First-principles data

Cu2ZrTe3 (C2/m, No. 12) by GGA-PBEsol -> DOS near E_F (about ±0.4 eV) 0.156 states/eV per atom
VW3Se7Te (P3m1, No. 156) by mBEEF -> DOS near E_F (about ±0.4 eV) 0.178 states/eV per atom, spin polarisation near the Fermi level 12.54 %, largest local magnetic moment (spin contribution) 1.320 Bohr magnetons
TaTiC2 (P-6m2, No. 187) by GGA-PBEsol -> DOS near E_F (about ±0.4 eV) 0.315 states/eV per atom
La2W4SiGe3C2 (I4mm, No. 107) by HSE -> DOS near E_F (about ±0.4 eV) 0.296 states/eV per atom
HfPd5 (P2/m, No. 10) by HSE -> DOS near E_F (about ±0.4 eV) 0.270 states/eV per atom
In7Sn2 (P-31m, No. 162) by GGA-PBEsol -> DOS near E_F (about ±0.4 eV) 0.445 states/eV per atom
Si10GeC (Cm, No. 8) by r²SCAN -> DOS near E_F (about ±0.4 eV) 0.051 states/eV per atom, maximum phonon frequency at Γ (simulation cell) 684.6 cm⁻¹, mixing enthalpy with respect to P3m1 Si5C and P3m1 Si5Ge -0.890 meV atom⁻¹
Mg2RhAl3 (R-3m) by HSE -> DOS near E_F (about ±0.4 eV) 0.276 states/eV per atom
Mg4Sc4ZnCu (Cmmm) by r²SCAN -> DOS near E_F (about ±0.4 eV) 0.827 states/eV per atom, maximum phonon frequency at Γ (simulation cell) 267.6 cm⁻¹
In3N2As (Cm) by vdW-DF2 -> DOS near E_F (about ±0.4 eV) 0.087 states/eV per atom
CTiV (P3m1), 3 + 3 superlattice by TM (remark: doubtful: the cell isn't fully relaxed) -> DOS near E_F (about ±0.4 eV) 0.792 states/eV per atom
VHfNbC3 (P-3m1, No. 164) by GGA-PBEsol -> DOS near E_F (about ±0.4 eV) 0.366 states/eV per atom, arithmetic mean of the Voigt and Reuss shear moduli 206.8 GPa, Hill-averaged Young's modulus 501.9 GPa, elastic modulus C11 555.5 GPa, elastic modulus C12 143.9 GPa, elastic modulus C13 176.7 GPa
MoNb2AlC2 (P3m1, No. 156) by GGA-PBEsol -> DOS near E_F (about ±0.4 eV) 0.443 states/eV per atom, arithmetic mean of the Voigt and Reuss shear moduli 140.5 GPa, Hill-averaged Young's modulus 348.0 GPa, elastic modulus C11 407.2 GPa, elastic modulus C12 137.0 GPa, elastic modulus C13 135.2 GPa
WPt4Pd (Pmmm, No. 47) by BLYP -> DOS near E_F (about ±0.4 eV) 0.881 states/eV per atom
LaYSc2Au4In4 (C2/m, No. 12) by HSE -> DOS near E_F (about ±0.4 eV) 0.426 states/eV per atom
BaPtSi3 (I4mm, No. 107) by mBEEF -> DOS near E_F (about ±0.4 eV) 0.317 states/eV per atom
Ti3NbSi8 (Cm, No. 8) by vdW-DF -> DOS near E_F (about ±0.4 eV) 0.356 states/eV per atom
NbCrMo (Imma) by GGA-PBEsol -> DOS near E_F (about ±0.4 eV) 1.142 states/eV per atom, arithmetic mean of the Voigt and Reuss shear moduli 47.82 GPa, Hill-averaged Young's modulus 134.5 GPa, maximum phonon frequency at Γ (simulation cell) 388.5 cm⁻¹, mixing enthalpy with respect to Fd-3m NbCr2 and Fd-3m NbMo2 28.21 meV atom⁻¹, Poisson's ratio from the Hill-averaged bulk and shear moduli 0.406
ordered Ta0.2Nb0.8 (I4/m, No. 87) by GGA-PBEsol -> DOS near E_F (about ±0.4 eV) 1.377 states/eV per atom, arithmetic mean of the Voigt and Reuss shear moduli 39.09 GPa, Hill-averaged Young's modulus 109.6 GPa, elastic modulus C11 249.7 GPa, elastic modulus C12 166.9 GPa, elastic modulus C13 145.3 GPa
LaCdSi (Cmcm, No. 63) by r²SCAN-L -> DOS near E_F (about ±0.4 eV) 0.624 states/eV per atom
TiNb3Al4 (Pm) by rSCAN -> DOS near E_F (about ±0.4 eV) 0.584 states/eV per atom
InAl6Sb3As4 (C2/m, No. 12) by rSCAN -> DOS near E_F (about ±0.4 eV) 0.337 states/eV per atom
TaNbPt2S6Se2 (Cm) by GFN1-xTB (tight binding) -> DOS near E_F (about ±0.4 eV) 0.514 states/eV per atom
YGe2 (P21/m, No. 11) by HSE (remark: doubtful) -> DOS near E_F (about ±0.4 eV) 0.302 states/eV per atom